PBEsol on HSE06 geometries predicts that a complex of a manganese-for-gallium substitution and an arsenic-for-nitrogen substitution in GaN (charge +1, spin 3/2, about Cs symmetry, nucleus: Ga with 4 N at 1.94 to 1.99 Å, 3.19 Å from the atom with the most spin, mean of 2 alike) (remark: the isotropic part lacks core polarization) has a ⁶⁹Ga isotropic hyperfine coupling of 13.9 MHz and a ⁶⁹Ga anisotropic hyperfine parameter b (A∥ = a + 2b) of 0.76 MHz.
HSE gives a complex of a beryllium-for-gallium substitution and an aluminum-for-gallium substitution in monoclinic Ga₂O₃ (charge +1, spin 1, on the Ga site with 4 O at a mean 1.84 Å and the Ga site with 6 O at a mean 2.00 Å, about C1 symmetry, nucleus: Ga with 6 O at 1.91 to 2.18 Å, 2.18 Å from the atom with the most spin) (remark: the isotropic part lacks core polarization) a ⁶⁹Ga isotropic hyperfine coupling of -19.6 MHz and a ⁶⁹Ga anisotropic hyperfine parameter b (A∥ = a + 2b) of -0.09 MHz.
DD-PBE0 on HSE06 geometries gives a complex of a silicon-for-gallium substitution and an oxygen-for-arsenic substitution in AsGa (charge -1, spin 1/2, about Cs symmetry, nucleus: Ga with 3 As at 2.53 to 2.69 Å and 1 Ga at 2.84 Å, with the most spin, mean of 2 alike) (remark: this charge is never the stable one; the isotropic part lacks core polarization) a ⁶⁹Ga isotropic hyperfine coupling of 2343 MHz and a ⁶⁹Ga anisotropic hyperfine parameter b (A∥ = a + 2b) of 14.4 MHz.